Calculated properties

Tc₂MnCaO₆ (space group Pmn2₁) by r²SCAN+U → max. atomic moment 4.20 μB, magnetization 0.00 T, energy of the lowest non-ferromagnetic order relative to the ferromagnetic state -166 meV per magnetic atom
Li4Fe3O7 (space group C2/m) by r²SCAN+U → max. atomic moment 3.80 μB, magnetization 1.17 T
Fe₃Rb₄Cl₁₂ (space group I4/mmm) by r²SCAN+U+rVV10 → max. atomic moment 3.97 μB, magnetization 0.00 T, energy of the lowest non-ferromagnetic order relative to the ferromagnetic state -153 meV per magnetic atom
CoNi₄Li₃O₈ (space group C2/m) by r²SCAN (remark: the magnetic order is undecided) → max. atomic moment 1.59 μB, magnetization 0.17 T, modulus of the electron spin polarization P(EF) 100 %, energy of the lowest non-ferromagnetic order relative to the ferromagnetic state -63 meV per magnetic atom
orthorhombic perovskite CoCaO₃ by r²SCAN → max. atomic moment 2.03 μB, magnetization 0.00 T, modulus of the electron spin polarization P(EF) 0.0 %, energy of the lowest non-ferromagnetic order relative to the ferromagnetic state -10 meV per magnetic atom
Fe₂PbSrO₅ (space group P4/mmm) by r²SCAN → max. atomic moment 3.53 μB, magnetization 0.00 T, energy of the lowest non-ferromagnetic order relative to the ferromagnetic state -366 meV per magnetic atom
cubic rubidium nickel trifluoride (space group Pm3̄m) by r²SCAN → max. atomic moment 1.70 μB, magnetization 0.00 T, energy of the lowest non-ferromagnetic order relative to the ferromagnetic state -100 meV per magnetic atom [observed: RbNiF3 (P63/mmc): saturation magnetisation = 0.125 T]
CuPbF₈ (space group C2/m) by r²SCAN → max. atomic moment 0.63 μB, magnetization 0.00 T, energy of the lowest non-ferromagnetic order relative to the ferromagnetic state -2 meV per magnetic atom